Calculated properties

| crystal | system | theory | remark | log₁₀ of the uptake selectivity ratio, TiN(100) over ZrO2, at 150 °C | log₁₀ of the uptake selectivity ratio, TiN(100) over ZrO2, at 250 °C | log₁₀ of the uptake selectivity ratio, TiN(100) over ZrO2, at 350 °C |
|---|---|---|---|---|---|---|
| bare TiN(100) versus hydroxylated monoclinic ZrO2(-111), with 4.5 bridging OH per nm² | initial uptake of tetrakis(dimethylamido)zirconium with no inhibitor, precursor at 10 Pa | transition-state theory on rev-vdW-DF2//r²SCAN+rVV10 (no better than guessing on published processes) | this method missed its lab check on sticking probabilities; first steps on ideal surfaces, not a film's selectivity; this approach missed its lab check on selectivity; uptake on TiN(100) may be too high; uptake on ZrO2 may be too high | 0.0 | 0.0 | 0.0 |